Calculated properties

Cd₄MgSe₂Te₃ (space group R3m, rhombohedral) by PET-MAD-S 1.6+D3(BJ) (machine-learned potential) (remark: without LO-TO splitting) -> ω_max(Γ) 308 cm^-1
CaCuZn₂ (space group R3m, rhombohedral) by DFT-PBEsol -> density of states within about 0.2 eV of the Fermi energy 0.470 states/eV per atom, Fermi-surface average of v_F 7.020 10⁵ m/s, G_VRH 27.58 GPa, Young's modulus (Voigt–Reuss–Hill average) 70.92 GPa, stiffness matrix element C11 139.2 GPa, stiffness matrix element C12 53.62 GPa
Sn₇Ge₄Si (space group P3m1, trigonal) by DFT-PBEsol -> B_0 50 GPa
CdZn₄Se₂Te₃ (space group R3m, rhombohedral), -1% axial strain in the [11̄00] direction by DFT (r2SCAN) (remark: without LO-TO splitting) -> ω_max(Γ) 224 cm^-1
VInSbF₆ (space group P3, trigonal), (0001) plane strained biaxially by +1% by hybrid DFT (HSE06) -> highest spin magnetic moment among all atomic sites 2.695 Bohr magnetons
MgPtAgIn (space group F4̄3m, cubic) by PET-OMAD-S (machine-learned potential) -> wavenumber of the lowest-lying optical phonon at the Brillouin zone centre (negative if imaginary) 80.58 cm^-1
Sr2Ag3In (space group Cm), at 3 GPa by vdW-DF2 -> theoretical energy band gap 0.00 eV
Hf₃Se₂ (space group I4/mmm, tetragonal) by optB88-vdW -> density of states within about 0.2 eV of the Fermi energy 0.327 states/eV per atom
Y3Fe2Hg (space group P4/mmm) by DFT-PBEsol (remark: not the ground state) -> formation energy from the elements -0.06 eV/atom
ZrTa2AlC2 (space group P63mc) by hybrid DFT (HSE06) -> density of states within about 0.4 eV of the Fermi energy 0.246 states/eV per atom
MoNi₂ (space group Fd3̄m, cubic) by DFT-PBEsol -> electron-phonon resistivity at 300 K 47.8 μΩ cm
tungsten monohydride (WH) (space group P6₃/mmc, hexagonal) by hybrid DFT (HSE06) -> mean atomic volume 8.7 Å^3/atom